DFT results

With HSEsol, we obtain for Cd₄HgS₄Se (space group I4̄m2, no. 119) a calculated smallest direct gap of 1.603 eV.